- HfTeH2 (R3m): HISS electron band mass 0.28 mₑ